DFT results

When NaLi2Sb in #225 is calculated with HSE06 hybrid DFT, the energy of formation is -0.67 eV/atom.
When MgLu2SiO6 in #148 is calculated with MACE-MPA-0 (machine-learned potential), the energy of formation is -3.30 eV/atom.
We ran r²SCAN+D4 on In2AlGaSe4 in #1 (remark: doubtful: it includes the strain energy of another functional's geometry) and found that its energy of formation is -0.65 eV/atom.
We ran BEEF-vdW on ZnPbSn2P3Sb in P1 and found that its energy of formation is 0.02 eV/atom.
We ran DFT-LDA on BaMgAg in #187 and found that its energy of formation is -0.16 eV/atom.
When Sc3AlGeO8 in #8 is calculated with DFT-LDA (remark: doubtful: it includes the strain energy of another functional's geometry), the energy of formation is -3.31 eV/atom.
When GaAl3N2As2 in #156 is calculated with DFT (PBEsol), the energy of formation is -0.36 eV/atom.
When Ru2AgCu3 in #38 is calculated with HSE06 hybrid DFT, the energy of formation is 0.51 eV/atom.